{"compound": "TiNb7N12", "space_group": "Pm", "system": "neutral N monovacancy, N-rich chemical potentials", "method": "r2SCAN", "energy of formation [eV]": 0.44}
{"compound": "CsNaLiAlO3", "space_group": "Cc", "system": "Na monovacancy", "method": "r2SCAN, against HSE06's band edges", "acceptor level above the VBM [eV]": 1.40, "energy separation between the deepest defect level and the nearest band edge [eV]": 1.40}
{"compound": "SnGe9", "space_group": "I-4", "method": "r2SCAN", "formation enthalpy [eV per atom]": 0.02}
{"compound": "SrLaMnAlO6", "space_group": "F-43m", "method": "r2SCAN+rVV10", "net magnetization [μB per atom]": 0.00}
{"compound": "KNa5Si4B12", "space_group": "P3m1", "method": "HSE06", "calculated smallest direct band-gap energy E_g,dir [eV]": 1.59}
{"compound": "LiInN", "space_group": "P-3m1", "method": "r2SCAN", "volumetric mass density [g/cc]": 5.67, "ΔE vs. competing phases [meV/atom]": -32, "E_coh [eV per atom]": 3.28}
{"compound": "(100)-oriented Cu3O4 surface", "space_group": "C2/m", "method": "r2SCAN+U+rVV10", "WF [eV]": 6.86}
{"compound": "(100)-oriented GaZr4Se4S4 surface", "space_group": "F-43m", "method": "RPBE", "remark": "on (100), nearest to Zr", "dissociative chemisorption energy of CO2 with fragments on neighbouring sites at the RPBE level [eV]": 0.37}
{"compound": "Lu3YS6", "space_group": "Fdd2", "method": "HSE06", "calculated smallest direct band-gap energy E_g,dir [eV]": 2.67, "calculated E_g (with SOC) [eV]": 2.55}
{"compound": "Li2Pt2Ti2O9", "space_group": "P-3c1", "method": "r2SCAN", "bulk modulus K [GPa]": 119}
{"compound": "CsHf6Zr3N12", "space_group": "P31m", "method": "r2SCAN", "ΔE vs. competing phases [meV/atom]": 50, "density of states at the Fermi level [per eV per atom]": 0.21}
{"compound": "Ti4Fe7Si", "space_group": "P-3m1", "method": "r2SCAN", "volumetric mass density [g/cc]": 6.42, "ΔE vs. competing phases [meV/atom]": 18, "E_coh [eV per atom]": 5.00, "density of states at the Fermi level [per eV per atom]": 0.56}